Computed values

Calculations on cubic potassium hexafluoroniobate (KNbF6) [Fm-3m] with PBE yield a ρ of 2.08 g cm⁻³ and a cohesive energy of 5.04 eV/atom.
Calculations on NaLiBi2O6 [R3] with HSE06 yield a calculated energy gap of 1.62 eV.
With r²SCAN+rVV10, we obtain for hexagonal cesium calcium yttrium bromide Cs2CaYBr6 [P-6m2] an E_form of -2.10 eV/atom.
Calculations on monoclinic sodium bismuth oxide NaBiO2 [C2/c] with r²SCANh yield a calculated lowest direct bandgap of 2.14 eV, a bandgap calculated with spin–orbit coupling (SOC) of 2.15 eV, a ρ of 7.08 g cm⁻³ and a decomposition energy ΔEd (compound minus competing phases) of -14 meV per atom.
With r²SCAN+U, we obtain for tetragonal barium chromium fluoride Ba2CrF6 [I4/mmm] (remark: the magnetic order is undecided) a maximum magnetic moment on an individual atom of 3.08 μB, a magnetic polarization J of 0.33 T and a ferromagnetic stabilization energy relative to the lowest competing magnetic order of 0.0 meV per magnetic atom.
Calculations on tetragonal magnesium iridium aluminum boride Mg2Ir5AlB2 [P4/mbm] with r²SCAN yield an E_form of -0.67 eV/atom.
With r²SCAN+U, we obtain for monoclinic potassium thallium molybdenum iodide K2Tl3Mo2I11 [C2/m] an E_form of -0.79 eV/atom.
Calculations on K3BeH5 [I4/mcm] with DD-RSH-CAM yield a calculated energy by which the lowest direct gap exceeds the band gap with the DD-RSH-CAM functional of 0.02 eV.
Calculations on RaCrF6 [R-3m] with r²SCAN+rVV10 yield a F2 release energy of 4.87 eV per molecule and a first-step weight loss due to F2 release of 4.8 %.
Calculations on tetragonal double perovskite GaO6SbSr2 with PBE yield a ρ of 6.07 g cm⁻³, a decomposition energy ΔEd (compound minus competing phases) of 29 meV per atom and a cohesive energy of 4.90 eV/atom. As measured, it has a density of 6.22 g/cm³ (tetragonal).
Calculations on SmCd3 [Fm-3m] with r²SCAN yield an average volume per atom of 23.2 A^3/atom.
With r²SCAN+U, we obtain for FeAlO(PO4) [P21/c] a calculated energy gap of 3.29 eV.